DFT results

HSE06 gives the (001) tetragonal Co4SrGe6 surface (space group I-42m) (12.8 Å thick film) (remark: doubtful: it includes the strain energy of another functional's geometry) a surface energy σ of 1.24 J/m². r2SCAN+D3(BJ) gives a 2D sheet of monoclinic Mo2S3Te (space group P2/m) (layer count 2) a valence band maximum below the vacuum level of 4.51 eV. PBEsol predicts that the (11-20) surface of CoPd3Ni3 (space group R3m) (6.5 Å film) has a DOS near E_F (about ±0.2 eV) of 1.488 states/eV per atom, a spin polarization P close to the Fermi level of -66.17 % and a maximum site-projected spin moment of 1.973 Bohr magnetons. vdW-DF3-opt2 predicts that Ru2NiCu (space group P4/mmm) has a computed band gap of 0.00 eV. r2SCAN gives a 2D sheet of zirconium disulfide an a-axis length of 3.693 angstrom and a z_max − z_min of the atomic positions of 2.871 angstrom. PBEsol gives the (101) tetragonal In4CuNi surface (space group P4/mmm) (3.6 Å thick film) a DOS near E_F (about ±0.2 eV) of 0.610 states/eV per atom. HSE12 predicts that a (101)-cut slab of In2Pt (thickness: approx. 11 Å) (remark: doubtful) has a DOS near E_F (about ±0.2 eV) of 0.341 states/eV per atom. r2SCAN gives the V(Eu)^0 defect (site 1 of 2) in hexagonal GaEuGe (space group P63/mmc) (cell size N_atoms = 36) a DOS near E_F (about ±0.4 eV) of 1.648 states/eV per atom, a spin polarization P close to the Fermi level of 86.36 %, a cell spin magnetic moment of 77.37 Bohr magnetons and a maximum site-projected spin moment of 6.887 Bohr magnetons.